Computed values

Q: What does r2SCAN+rVV10 give for Ba11Ca7B12N24 [C2/m]?
A: The E_form is -1.34 eV atom⁻¹.

Q: What does r2SCAN meta-GGA give for Cu3Au-type NiPt₃?
A: The E_form is -0.09 eV atom⁻¹.

Q: What does r2SCAN meta-GGA give for Ba8V15TcO40(SeO3)8 [Pm]?
A: The E_form is -2.29 eV atom⁻¹.

Task: estimate the r2SCAN+rVV10 result for monoclinic Mg₂ZnTe₃ [Cc, monoclinic].
Answer: E_form -0.85 eV atom⁻¹

Task: estimate the r2SCAN meta-GGA result for hexagonal KMg₃AsTe₂ [P6₃/mmc, hexagonal].
Answer: E_form -1.05 eV atom⁻¹

Task: estimate the r2SCAN+rVV10 result for Li3Sc4O5 [P-3m1].
Answer: E_form -2.65 eV atom⁻¹

Q: What does r2SCAN meta-GGA give for orthorhombic ordered In₂Se₂.₅S₀.₅ [Imm2, orthorhombic]?
A: The E_form is -0.69 eV atom⁻¹.

Task: estimate the r2SCAN+rVV10 result for rhombohedral NiMnFeNbO₆ [R3, rhombohedral].
Answer: E_form -2.13 eV atom⁻¹

Task: estimate the r2SCAN meta-GGA result for orthorhombic ScZr₇Ni₄Pd₄Sn₈ [Imm2, orthorhombic].
Answer: E_form -0.79 eV atom⁻¹

Q: What does r2SCAN meta-GGA give for rhombohedral Mn₉Pd₁₀Ge₈ [R3m, rhombohedral]?
A: The E_form is -0.40 eV atom⁻¹.

Task: estimate the r2SCAN meta-GGA result for trigonal In₆W₄Se₁₇ [P312, trigonal].
Answer: E_form -0.62 eV atom⁻¹

Task: estimate the DFT (PBEsol) result for Sn4SbTe2 [R-3m].
Answer: E_form -0.12 eV atom⁻¹

Task: estimate the r2SCAN meta-GGA result for triclinic Ba₂Mo₂O₄(OH)F₇ [P1, triclinic].
Answer: E_form -2.91 eV atom⁻¹

Task: estimate the r2SCAN+rVV10 result for triclinic ZnGa₃ON₃ [P1, triclinic].
Answer: E_form -0.92 eV atom⁻¹

Q: What does r2SCAN meta-GGA give for CuMg2BS4 [Pmn21]?
A: The E_form is -0.99 eV atom⁻¹.

Task: estimate the r2SCAN meta-GGA result for orthorhombic Mn₈CoNiPt₆ [Cmmm, orthorhombic].
Answer: E_form -0.60 eV atom⁻¹